- CaY2S3 (C2/m): DFT (r2SCAN) mass density 4.03 g/cc, energy relative to competing phases 16 meV atom⁻¹, E_coh 5.51 eV per atom, N(EF) 0.35 per eV per atom
- AcVO4 (P21/c): DFT (r2SCAN) mass density 6.43 g/cc, energy relative to competing phases 29 meV atom⁻¹, E_coh 6.53 eV per atom
- Ti3P2Se (P63/mmc): r2SCAN with the coupling to phonons electronic heat capacity coefficient γel (r2SCAN functional) 9.74 mJ/(mol K²)
- Cs2SnSi3As6 (C2/c), temperature: 300: DFT (r2SCAN) c-axis lattice thermal conductivity at 300 K from the Boltzmann transport equation with r2SCAN 0.38 W/m·K
- Zr2RuRh5B (I4mm): DFT (r2SCAN) shear elastic modulus 117 GPa, Young's modulus E 303 GPa
- BaS2 (C2/c), element: Ba: DFT (r2SCAN) lowest r2SCAN phonon frequency among zone-center optical and cell-doubling modes 32 cm⁻¹
- InI (indium monoiodide) (Cmcm): r2SCAN+rVV10 net spin moment 0.00 μ_B/atom
- AgCuAl2Te4 (I-4): ensemble Monte Carlo (on r2SCAN's valleys corrected by HSE06) relative decrease in electron velocity between the peak-velocity field and twice that field 18 %, electron peak velocity v_peak 1.23 10⁷ cm/s, field strength at which the electron drift velocity rises to 90% of its maximum 9.7 kV/cm, electron mobility parallel to the electric field (Monte Carlo) 1700 cm²/(V s), average carrier energy for electrons under a 100 kV/cm applied field 0.390 eV, mean electron velocity over the first 50 nm of travel (E = 100 kV/cm) 1.71 10⁷ cm/s
- Mg2Ge3O8 (C2/m): DFT (r2SCAN) formation energy per atom -2.19 eV per atom
- SrSnO2 (Pc): DFT (r2SCAN) volume 17.4 Å^3/atom
- LuB3O6 (Cc): DFT (r2SCAN) net spin moment 0.00 μ_B/atom
- Ti5Sn2H8 (P4/mmm): DFT (r2SCAN) volume 10.1 Å^3/atom